transition-state theory on ωB97M-V//r2SCAN+rVV10 run on methylated a-SiO2 representing SiOCH, with surface densities of 2.8 nm⁻² for Si-CH3 and 1.4 nm⁻² for OH, reaction O-H* + B2H6 → O-BH2* + BH3* + H2 (with further changes of bonds), A = 1.45 nm², P = 10 Pa (remark: not checked against measurements; one patch of a glass that a learned potential made; other bonds change too; the slab may have a lower form) finished: Arrhenius activation energy for desorption of the gaseous product at 250 °C = 0.07 eV, log10[k_des(product) (s⁻¹)] at 250 °C = 12.1
transition-state theory on r2SCAN+rVV10 run on a-Al2O3 (7.2 OH/nm²), reaction O-H* + HfCp2Me2 → O-Hf(C5H5)2Me* + CH4 (HfCp2Me2 = bis(cyclopentadienyl)dimethylhafnium), A = 1.11 nm², P = 10 Pa (remark: not checked against measurements; one patch of a glass that a learned potential made; the slab has a lower form) finished: Arrhenius activation energy for desorption of the gaseous product at 250 °C = 0.10 eV, log10(ν_des / s⁻¹) of the gaseous product at 250 °C = 13.9, log10[k_des(product) (s⁻¹)] at 250 °C = 12.9
transition-state theory on ωB97M-V//r2SCAN+rVV10 run on amorphous Si3N4, surface groups: 4.3 NH2/nm² + 4.3 NH/nm², reaction C5H9O2* + H* → tBuCOOH at a full inhibitor layer of pivalic acid (bound by tBuCOOH + NH2* → C5H9O2* + NH3; 3.4 per nm²), cell footprint 1.16 nm² (remark: r2SCAN+rVV10 missed its lab check on layers' densities and losses; its edge-sharing tetrahedra may be unusually reactive; one patch of a glass that a learned potential made; the slab has a lower form) finished: Arrhenius activation energy for desorption of the gaseous product at 250 °C = 2.29 eV, log10[k_des(product) (s⁻¹)] at 250 °C = -2.6
transition-state theory on rev-vdW-DF2//r2SCAN+rVV10 run on a-HfO2 (6.7 OH/nm²), reaction O-H* + HfI4 → O-HfI3* + HI at a full inhibitor layer of bis(dimethylamino)dimethylsilane (bound by SiMe2(NMe2)2 + H* → SiC4H12N* + C2H7N; 1.7 per nm²), less one molecule per cell,, A = 1.19 nm², P = 10 Pa (remark: not checked against measurements; one patch of a glass that a learned potential made; other bonds change too; with estimated vibrations) finished: Arrhenius activation energy for desorption of the gaseous product at 250 °C = 0.50 eV, log10[k_des(product) (s⁻¹)] at 250 °C = 10.7